We ran DFT (r2SCAN) on Er2CdS4 (Fd-3m) and found that its average self-force constant of Er is 145 N/m, its average self-force constant of Cd is 80 N/m and its average self-force constant of S is 114 N/m.

We ran r²SCAN+rVV10 on AlGeS (R-3m, #166) and found that its average self-force constant of Al is 158 N/m, its average self-force constant of Ge is 230 N/m and its average self-force constant of S is 124 N/m.

When CoCr2Se4 (C2/m, #12) is calculated with DFT (r2SCAN), the average self-force constant of Co is 62 N/m, the average self-force constant of Cr is 156 N/m and the average self-force constant of Se is 132 N/m.

We ran r²SCAN+U on Ba3NiTa2O9 (P-3m1, #164) and found that its average self-force constant of Ba is 117 N/m, its average self-force constant of Ni is 153 N/m, its average self-force constant of Ta is 506 N/m and its average self-force constant of O is 188 N/m.

We ran r²SCAN+rVV10 on GaTeF (Pnnm, #58) and found that its average self-force constant of Ga is 205 N/m, its average self-force constant of Te is 132 N/m and its average self-force constant of F is 116 N/m.

We ran r²SCAN+rVV10 on BiIn2Se4 (Imma, #74) and found that its average self-force constant of Bi is 81 N/m, its average self-force constant of In is 81 N/m and its average self-force constant of Se is 72 N/m.

We ran r²SCAN+U on SrVSi2O6 (C2/c, #15) and found that its average self-force constant of Sr is 131 N/m, its average self-force constant of V is 228 N/m, its average self-force constant of Si is 722 N/m and its average self-force constant of O is 316 N/m.

We ran DFT (r2SCAN) on La3MgAlS7 (P6_3, #173) and found that its average self-force constant of La is 112 N/m, its average self-force constant of Mg is 96 N/m, its average self-force constant of Al is 214 N/m and its average self-force constant of S is 111 N/m.

When Cu2MgO4 (R3m, #160) is calculated with DFT (r2SCAN), the average self-force constant of Cu is 271 N/m, the average self-force constant of Mg is 203 N/m and the average self-force constant of O is 185 N/m.

We ran DFT (r2SCAN) on cubic ZnSe and found that its average self-force constant of Zn is 99 N/m and its average self-force constant of Se is 141 N/m.

When Sr3Sc(BO3)3 (R-3, #148) is calculated with DFT (r2SCAN), the average self-force constant of Sr is 116 N/m, the average self-force constant of Sc is 267 N/m, the average self-force constant of B is 618 N/m and the average self-force constant of O is 301 N/m.

We ran DFT (r2SCAN) on SrMgB2O5 (P21/c) and found that its average self-force constant of Sr is 119 N/m, its average self-force constant of Mg is 197 N/m, its average self-force constant of B is 638 N/m and its average self-force constant of O is 355 N/m.

When HgMnTe2 (R3m, #160) is calculated with r²SCAN+rVV10, the average self-force constant of Hg is 15 N/m, the average self-force constant of Mn is 117 N/m and the average self-force constant of Te is 74 N/m.

When BaSrHfZrO6 (P2_1, #4) is calculated with DFT (r2SCAN), the average self-force constant of Ba is 114 N/m, the average self-force constant of Sr is 81 N/m, the average self-force constant of Hf is 367 N/m, the average self-force constant of Zr is 356 N/m and the average self-force constant of O is 167 N/m.

We ran r²SCAN+rVV10 on Ba3InSe4Br (I4/mcm, #140) and found that its average self-force constant of Ba is 58 N/m, its average self-force constant of In is 161 N/m, its average self-force constant of Se is 84 N/m and its average self-force constant of Br is 48 N/m.

When CaV2O6 (C2/m, #12) is calculated with DFT (r2SCAN), the average self-force constant of Ca is 125 N/m, the average self-force constant of V is 602 N/m and the average self-force constant of O is 246 N/m.

We ran DFT (r2SCAN) on Ta5AuS (F-43m, #216) and found that its average self-force constant of Ta is 218 N/m, its average self-force constant of Au is 175 N/m and its average self-force constant of S is 175 N/m.

We ran DFT (r2SCAN) on CaGa2P2 (P6_3/mmc, #194) and found that its average self-force constant of Ca is 81 N/m, its average self-force constant of Ga is 139 N/m and its average self-force constant of P is 147 N/m.

When CuC6H8O4·2H2O (P-1, #2) is calculated with r²SCAN+rVV10, the average self-force constant of Cu is 236 N/m, the average self-force constant of H is 224 N/m, the average self-force constant of C is 826 N/m and the average self-force constant of O is 458 N/m.

We ran DFT (r2SCAN) on Pb2O(SO4) (C2/m) and found that its average self-force constant of Pb is 113 N/m, its average self-force constant of S is 1152 N/m and its average self-force constant of O is 287 N/m.

When Ag4(SO4)Te (P2_13, #198) is calculated with DFT (r2SCAN), the average self-force constant of Ag is 63 N/m, the average self-force constant of Te is 105 N/m, the average self-force constant of S is 1112 N/m and the average self-force constant of O is 321 N/m.

When Si(SeO3)2 (P21/c) is calculated with DFT (r2SCAN), the average self-force constant of Si is 454 N/m, the average self-force constant of Se is 533 N/m and the average self-force constant of O is 293 N/m.

When LaPt (Cmcm) is calculated with DFT (r2SCAN), the average self-force constant of La is 82 N/m and the average self-force constant of Pt is 61 N/m.

When Ca2Fe2O5 (Pnma, #62) is calculated with r²SCAN+U, the average self-force constant of Ca is 126 N/m, the average self-force constant of Fe is 297 N/m and the average self-force constant of O is 177 N/m.